DFT results

TaHg₂Br₅ (space group I4mm, #107)
functional: r2SCAN+rVV10
volume: 32.8 Å³/atom

Ni₂Zr₂Si (space group C2/c, #15)
functional: r²SCAN
volume: 15.4 Å³/atom

Au₃RhMg₆ (space group P2₁/m, #11)
functional: r²SCAN
volume: 17.5 Å³/atom

Al₃Pt₁₂Cr (space group P4/mmm, #123)
functional: r²SCAN
volume: 14.7 Å³/atom

KLiPO3F·H2O (space group P21/c)
functional: r²SCAN
volume: 11.7 Å³/atom

FeAcTeO₆ (space group P-31c, #163)
functional: r2SCAN+U
volume: 14.2 Å³/atom

Al₅Au₃Sr₂ (space group Ibam, #72)
functional: r²SCAN
volume: 21.2 Å³/atom

Sr3In2Al2 (space group C2/m)
functional: r²SCAN
volume: 32.4 Å³/atom